DFT results

Within LAK, PdCo3GeSi3 (space group Pm) is found to have an electronic DOS in a window of about ±0.2 eV centered on the Fermi energy of 0.262 states/eV per atom.
Within r²SCAN, monoclinic AgIn intermetallic (space group C2/m) (biaxial ε$_∥$ = -2.4%, (001) plane) is found to have an electronic DOS in a window of about ±0.2 eV centered on the Fermi energy of 0.288 states/eV per atom, a Fermi-surface average of v$_F$ of 12.86 10⁵ m/s, a total energy per atom referenced to zero strain of 9.083 meV/atom and an average in-plane normal stress (+ tensile, − compressive) of -3.017 GPa.
Within GGA-PBEsol, trigonal TiMoN$_2$ (titanium molybdenum nitride) (space group P$\bar{3}$m1) is found to have an electronic DOS in a window of about ±0.2 eV centered on the Fermi energy of 0.270 states/eV per atom and a Fermi-surface average of v$_F$ of 3.714 10⁵ m/s.
body-centered cubic ruthenium was studied in LDA (VWN), where its electronic DOS in a window of about ±0.2 eV centered on the Fermi energy equals 2.034 states/eV per atom and its Fermi-surface average of v$_F$ equals 3.612 10⁵ m/s.
HAsTe3 (space group R-3) (at 1 GPa) was studied in PBE+D4, where its electronic DOS in a window of about ±0.2 eV centered on the Fermi energy equals 0.451 states/eV per atom.
Within GFN1-xTB (tight binding), PbSi3C2Ge2 (space group Cm) (-0.5% biaxial strain in the (001) plane) is found to have an electronic DOS in a window of about ±0.2 eV centered on the Fermi energy of 0.188 states/eV per atom.
Within optB88-vdW, tetragonal TaSbS$_5$ (space group I4mm) is found to have an electronic DOS in a window of about ±0.2 eV centered on the Fermi energy of 0.440 states/eV per atom.
Within r²SCAN, monoclinic Ni$_3$Ag$_3$Bi$_2$ intermetallic (space group Pm) (lattice fixed to that of Ni$_3$Ag$_3$Sn$_2$) is found to have an electronic DOS in a window of about ±0.2 eV centered on the Fermi energy of 0.443 states/eV per atom.
Within GGA-PBEsol, PtAl7 (space group Cmmm) (on the lattice of NiAl7) (remark: doubtful: the k-mesh, or the interpolation on it, may be too coarse) is found to have an electronic DOS in a window of about ±0.2 eV centered on the Fermi energy of 0.346 states/eV per atom.
tetragonal CaHfCd$_6$ intermetallic (space group P4/mmm) was studied in GGA-PBEsol, where its electronic DOS in a window of about ±0.2 eV centered on the Fermi energy equals 0.588 states/eV per atom.
Within GGA-PBEsol, rhombohedral InAl intermetallic (space group R$\bar{3}$m) (2 GPa) is found to have an electronic DOS in a window of about ±0.2 eV centered on the Fermi energy of 0.430 states/eV per atom and a Fermi-surface average of v$_F$ of 13.71 10⁵ m/s.
Within r²SCAN, fluorite PrO2 (space group Fm-3m) is found to have an electronic DOS in a window of about ±0.2 eV centered on the Fermi energy of 1.584 states/eV per atom, a Fermi-surface average of v$_F$ of 0.879 10⁵ m/s, a spin polarisation in the vicinity of the Fermi level of 100 % and a highest spin magnetic moment among all atomic sites of 1.250 Bohr magnetons. As measured, it has an ordered moment of 0.6 μB (for Pr, low temperature, approximate value).
Within r2SCAN+D3(BJ), trigonal InAuSb$_2$ (indium gold antimonide) (space group P3m1) is found to have an electronic DOS in a window of about ±0.2 eV centered on the Fermi energy of 0.519 states/eV per atom and a Fermi-surface average of v$_F$ of 6.627 10⁵ m/s.
Within GGA-PBE, trigonal HfZrNbN$_3$ (hafnium zirconium niobium nitride) (space group P3m1) (+4.5% uniaxial strain parallel to [0001]) is found to have an electronic DOS in a window of about ±0.2 eV centered on the Fermi energy of 0.353 states/eV per atom and a tension-positive uniaxial stress of 13.49 GPa.
tetragonal PbZn$_2$PSb (space group P4mm) was studied in DFT-LDA, where its electronic DOS in a window of about ±0.2 eV centered on the Fermi energy equals 0.391 states/eV per atom.
tetragonal niobium disulfide (space group P4$_2$/mnm) was studied in GGA-PBEsol, where its electronic DOS in a window of about ±0.2 eV centered on the Fermi energy equals 0.522 states/eV per atom.
Within DFT-LDA, tetragonal Ba$_2$BiTaO$_6$ (barium bismuth tantalum oxide) (space group P4/mmm) (8 GPa) (remark: doubtful) is found to have an electronic DOS in a window of about ±0.2 eV centered on the Fermi energy of 0.107 states/eV per atom.
Within GGA-PBEsol, tetragonal MnFeCo$_6$ intermetallic (space group P4/mmm) (biaxial ε$_∥$ = -0.8%, (110) plane) (remark: doubtful) is found to have an electronic DOS in a window of about ±0.2 eV centered on the Fermi energy of 1.265 states/eV per atom, a spin polarisation in the vicinity of the Fermi level of -39.08 %, a highest spin magnetic moment among all atomic sites of 2.478 Bohr magnetons, a total energy per atom referenced to zero strain of 2.058 meV/atom and an average in-plane normal stress (+ tensile, − compressive) of -3.821 GPa.
Within r²SCAN, trigonal InPN$_2$ (space group P3m1) is found to have an electronic DOS in a window of about ±0.2 eV centered on the Fermi energy of 0.208 states/eV per atom and a Fermi-surface average of v$_F$ of 5.204 10⁵ m/s.
Within GGA-PBEsol, orthorhombic TiMoCoAl intermetallic (space group Pmmm) is found to have an electronic DOS in a window of about ±0.2 eV centered on the Fermi energy of 1.106 states/eV per atom and a Fermi-surface average of v$_F$ of 2.956 10⁵ m/s.
Within RPBE, hexagonal TiCoGe (titanium cobalt germanide) (space group P$\bar{6}$2m) (biaxial ε$_∥$ = +1.5%, (0001) plane) (remark: doubtful: the average over energy may be far from the value at the Fermi level itself, and can even change the other way) is found to have an electronic DOS in a window of about ±0.2 eV centered on the Fermi energy of 0.821 states/eV per atom and a spin polarisation in the vicinity of the Fermi level of 12.32 %.
hexagonal Pd$_6$Ge$_2$Si (space group P$\bar{6}$) was studied in GGA-PBE, where its electronic DOS in a window of about ±0.2 eV centered on the Fermi energy equals 0.211 states/eV per atom.
Within GGA-PBE, cubic InAlO$_3$ (indium aluminum oxide) (space group Pm$\bar{3}$m) (remark: doubtful) is found to have an electronic DOS in a window of about ±0.2 eV centered on the Fermi energy of 0.270 states/eV per atom.
Within GGA-PBEsol, alpha-zirconium (space group P6$_3$/mmc) is found to have an electronic DOS in a window of about ±0.2 eV centered on the Fermi energy of 1.012 states/eV per atom.
Within GGA-PBEsol, cubic zirconium monoarsenide (space group Fm$\bar{3}$m) (biaxial ε$_∥$ = +0.5%, (001) plane) is found to have an electronic DOS in a window of about ±0.2 eV centered on the Fermi energy of 0.501 states/eV per atom, a Fermi-surface average of v$_F$ of 7.299 10⁵ m/s and an average in-plane normal stress (+ tensile, − compressive) of 1.639 GPa.
Within DFT-LDA, monoclinic BiP$_6$ (bismuth phosphide) (space group C2/m) (+0.5% uniaxial strain parallel to [001]) is found to have an electronic DOS in a window of about ±0.2 eV centered on the Fermi energy of 0.406 states/eV per atom.
Within RPBE, Ba2AsNbO6 (space group P4/mmm) is found to have an electronic DOS in a window of about ±0.2 eV centered on the Fermi energy of 0.062 states/eV per atom.
tetragonal ZnCu$_3$O$_4$ (zinc copper oxide) (space group I4mm) was studied in PBE+D3(BJ), where its electronic DOS in a window of about ±0.2 eV centered on the Fermi energy equals 0.391 states/eV per atom.
hexagonal Mg$_6$AlSn intermetallic (space group P$\bar{6}$m2) (biaxial ε$_∥$ = +2.25%, (11$\bar{2}$0) plane) was studied in rev-vdW-DF2, where its electronic DOS in a window of about ±0.2 eV centered on the Fermi energy equals 0.391 states/eV per atom.
rhombohedral Ti$_2$Ru$_4$PtAl$_3$ intermetallic (space group R3m) (-3% uniaxial strain parallel to [0001]) was studied in GGA-PBE, where its electronic DOS in a window of about ±0.2 eV centered on the Fermi energy equals 0.330 states/eV per atom, its total energy per atom referenced to zero strain equals 12.02 meV/atom and its tension-positive uniaxial stress equals -9.271 GPa.
hexagonal TaMoS$_4$ (tantalum molybdenum sulfide) (space group P$\bar{6}$m2) (biaxial ε$_∥$ = +0.75%, (0001) plane) was studied in rev-vdW-DF2, where its electronic DOS in a window of about ±0.2 eV centered on the Fermi energy equals 0.399 states/eV per atom.
Within r2SCAN+rVV10, rhombohedral CoPSe$_3$ (space group R$\bar{3}$) (2 GPa) is found to have an electronic DOS in a window of about ±0.2 eV centered on the Fermi energy of 0.367 states/eV per atom.